Calculated properties

PET-MAD-S 1.6 (machine-learned potential) gives hexagonal RhAl3 [P6_3/mmc] a G_H of 56.61 GPa, a Hill-averaged Young's modulus of 148.4 GPa, an elastic modulus C11 of 221.1 GPa, an elastic modulus C12 of 128.8 GPa, an elastic modulus C13 of 51.97 GPa and an elastic modulus C33 of 270.5 GPa.
PET-MAD-S 1.6+D3(BJ) (machine-learned potential) gives monoclinic C5H5BrIN [P2_1/m] a G_H of 4.26 GPa, a Hill-averaged Young's modulus of 11.37 GPa and a Hill-averaged Poisson ratio of 0.335.
SevenNet-0 (machine-learned potential) predicts that orthorhombic Ti3Ni4Ge2Si2 [Immm] has a G_H of 47.46 GPa, a Hill-averaged Young's modulus of 128.8 GPa, a Hill-averaged Poisson ratio of 0.357, a longitudinal sound velocity v_l (polycrystalline) of 5.682 km/s, a transverse sound velocity v_t of the polycrystalline aggregate of 2.681 km/s and a Debye temperature from elastic constants of 379.5 K.
PET-OMat-S (machine-learned potential) predicts that orthorhombic Ta3Re4Si [Pmmm] has a G_H of 118.7 GPa, a Hill-averaged Young's modulus of 310.4 GPa, a Hill-averaged Poisson ratio of 0.307, a longitudinal sound velocity v_l (polycrystalline) of 4.962 km/s, a transverse sound velocity v_t of the polycrystalline aggregate of 2.618 km/s and a Debye temperature from elastic constants of 347.6 K.
MACE-MPA-0 (machine-learned potential) predicts that orthorhombic Ti3Bi2Sb [Cmcm] has a G_H of 50.86 GPa, a Hill-averaged Young's modulus of 125.8 GPa, a Hill-averaged Poisson ratio of 0.236, a longitudinal sound velocity v_l (polycrystalline) of 4.102 km/s, a transverse sound velocity v_t of the polycrystalline aggregate of 2.410 km/s and a Debye temperature from elastic constants of 285.6 K.
PET-OMat-S (machine-learned potential) gives hexagonal Ti6IrS2 [P-62m] a G_H of 59.20 GPa, a Hill-averaged Young's modulus of 156.1 GPa, an elastic modulus C11 of 225.1 GPa, an elastic modulus C12 of 110.5 GPa, an elastic modulus C13 of 105.5 GPa and an elastic modulus C33 of 199.8 GPa.
CHGNet 0.3.0 (machine-learned potential) predicts that trigonal Ti2FeF9 [P-3m1] has a G_H of 21.84 GPa, a Hill-averaged Young's modulus of 59.99 GPa, an elastic modulus C11 of 107.3 GPa, an elastic modulus C12 of 56.20 GPa, an elastic modulus C13 of 71.71 GPa and an elastic modulus C33 of 99.03 GPa.
PET-OMat-S (machine-learned potential) gives hexagonal MgHfTe2 [P6_3/mmc] a G_H of 33.67 GPa, a Hill-averaged Young's modulus of 86.38 GPa, an elastic modulus C11 of 106.6 GPa, an elastic modulus C12 of 44.08 GPa, an elastic modulus C13 of 49.21 GPa and an elastic modulus C33 of 98.82 GPa.
r²SCAN predicts that monoclinic BiTaO4 [P2/c] (in the unit cell of InTaO4) has a G_H of 32.86 GPa, a Hill-averaged Young's modulus of 88.73 GPa, a Hill-averaged Poisson ratio of 0.350, a longitudinal sound velocity v_l (polycrystalline) of 3.714 km/s and a transverse sound velocity v_t of the polycrystalline aggregate of 1.783 km/s.
PET-OMat-S (machine-learned potential) predicts that orthorhombic WTiIr2O8 [Cmm2] has a G_H of 97.47 GPa, a Hill-averaged Young's modulus of 256.5 GPa, a Hill-averaged Poisson ratio of 0.316, a longitudinal sound velocity v_l (polycrystalline) of 6.291 km/s, a transverse sound velocity v_t of the polycrystalline aggregate of 3.265 km/s and a Debye temperature from elastic constants of 485.4 K.
MACE-MPA-0 (machine-learned potential) predicts that orthorhombic Mg3HfTi2Ag6 [Cmmm] has a G_H of 30.62 GPa, a Hill-averaged Young's modulus of 81.62 GPa, a Hill-averaged Poisson ratio of 0.333, a longitudinal sound velocity v_l (polycrystalline) of 4.037 km/s, a transverse sound velocity v_t of the polycrystalline aggregate of 2.021 km/s and a Debye temperature from elastic constants of 255.9 K.
PET-OMAD-S (machine-learned potential) predicts that tetragonal VAs [I4_1md] has a G_H of 93.85 GPa, a Hill-averaged Young's modulus of 234.1 GPa, an elastic modulus C11 of 263.2 GPa, an elastic modulus C12 of 138.7 GPa, an elastic modulus C13 of 98.01 GPa and an elastic modulus C33 of 213.3 GPa.